Computed values

crystal & space group & method & remark & result \\
\hline
hexagonal LaCu2In3 & P6/mmm & r2SCAN & - & shear modulus 40.7 GPa; Young's modulus 104 GPa; Poisson ratio 0.28; density 7.89 g/cm³; hydrostatic bulk modulus 77.6 GPa; universal anisotropy index 0.10 \\
tetragonal La6CoIrIn2 & I4/mmm & r2SCAN & - & resistivity times mean free path along worst axis 24.2 ×10⁻¹⁶ Ω m² \\
UOI3 & C2/m & r2SCAN+rVV10 shifted to the HSE06 gap & - & calculated onset above band gap 0.08 eV; onset of direct absorption at 10 per μm 2.08 eV; direct absorption at 589 nm 11 per μm; efficiency of an ideal solar cell 0.5 μm thick by direct absorption 30.5 % \\
cubic BaZn & Pm-3m & r2SCAN & metallic, and in good metals electrons carry most of the heat & electronic thermal conductivity by Wiedemann Franz at 300 K 28 W/(m K); bulk over shear modulus 1.46; longitudinal sound speed 2.98 km/s; transverse sound speed 1.78 km/s; mean sound speed 1.97 km/s; Debye temperature 181 K; minimum lattice thermal conductivity 0.35 W/(m K) \\
monoclinic Ba3HfTa4O15 & Pc & r2SCAN with spin–orbit coupling & - & valence spin splitting 0.00 meV; conduction spin splitting 21 meV \\
orthorhombic Ca2Au4Zn3 & Cmce & r2SCAN & - & states at the Fermi level per eV per atom of its element (Ca 3d) 0.37; states at the Fermi level per eV per atom of its element (Au 5d) 0.055; states at the Fermi level per eV per atom of its element (Zn 3d) 0.006 \\
hexagonal Sr3SbBO3 & P63/mmc & r2SCAN & - & mean electron effective mass 0.86 m_e \\
orthorhombic Pd14AgGe & Amm2 & r2SCAN & - & volume 15 Å³/atom \\